First-principles data

Ta3SrO6 (space group R3m, No. 160) was studied in r2SCAN, where its lattice constant a equals 12.13 Å and its lattice constant c equals 2.827 Å. A C dopant on a B site (C_B) in Sc3BSn (space group Pm-3m, No. 221) (12.5% C doping) was studied in vdW-DF2, where its calculated gap between filled and empty levels equals 0.000 eV. Within r²SCAN-L, a Bi dopant on a Sb site (Bi_Sb) in GaRhSb (space group F-43m, No. 216) (1 of 8 replaced) is found to have a density of states within about 0.4 eV of the Fermi level of 0.404 states/eV per atom. Within SevenNet-0 (machine-learned potential), a neutral Mn antisite on the vanadium site (Mn_V) in MnV2Br6 (space group C2/m, No. 12) (27-atom host supercell, chemical potentials taken from the elemental phases) (remark: not the ground state; doubtful: it includes the strain energy of another functional's geometry) is found to have a defect formation energy of 0.05 eV.